| crystal | symmetry | case | method | result | experiment |
|---|---|---|---|---|---|
| Cu2Au2TiO4 | P-1, no. 2 | - | r2SCAN+U | density 9.39 g/cm³; energy above competing phases 99 meV/atom; states at Fermi level 0.19 per eV per atom | - |
| Bi2RuO6 | Cm, no. 8 | - | r2SCAN+rVV10 | net moment 0.00 μB per atom | - |
| Mn3SnN (130) surface | Cmcm, no. 63 | - | r2SCAN | surface energy 0.79 J/m² | - |
| CaBeO2 | I-42d | - | r2SCAN | density 3.33 g/cm³; energy above competing phases 187 meV/atom; cohesive energy 5.80 eV/atom | - |
| MoFe3Al6Si2 | C222, no. 21 | - | r2SCAN | net moment 0.00 μB per atom | - |
| WFe | Pm-3m, no. 221 | - | r2SCAN | magnetisation μ0M in r2SCAN 0.83 T | - |
| Si3As5 | C2/m, no. 12 | spin-unpolarized | r2SCAN+rVV10 | energy of formation -0.09 eV per atom | - |
| NaBaPoBr (103) surface | P4/nmm, no. 129 | - | r2SCAN | surface energy 0.28 J/m² | - |
| In3MoO6 | Ia-3, no. 206 | - | r2SCAN | shear modulus 65 GPa; Young's modulus 174 GPa | - |
| NaBaMnRuO6 (210) surface | F-43m, no. 216 | - | r2SCAN | surface energy 0.94 J/m² | - |
| Bi | I4_1/amd, no. 141 | - | r2SCAN+rVV10 | density 10.53 g/cm³; energy above competing phases 68 meV/atom; cohesive energy 2.46 eV/atom; states at Fermi level 0.52 per eV per atom | Bi (rhombohedral, R-3m): density 9.78 g/cm³ (293 K); Bi (trigonal, R-3m): cohesive energy 2.17 eV per atom |
| Cu2RhO2F | P2_1/m, no. 11 | - | r2SCAN | volume 12.3 Å³ per atom | - |
| CaPbO3 | R3c, no. 161 | - | r2SCAN | shear modulus 51 GPa; Young's modulus 135 GPa | - |
| Ag3RuS8 | R-3, no. 148 | - | the RPA on formation and cohesion (on r2SCAN's orbitals) | formation energy by the RPA -0.14 eV per atom; cohesive energy by the RPA 3.19 eV per atom | - |
| Co2Be (312) surface | I4/mcm, no. 140 | - | PBEsol | surface energy 2.95 J/m² | - |
| AgInS2 | R3m, no. 160 | - | r2SCAN | density 5.43 g/cm³; energy above competing phases 59 meV/atom; cohesive energy 3.31 eV/atom | AgInS2 (chalcopyrite, I-42d): density 5 g/cm³ (low-temperature form) |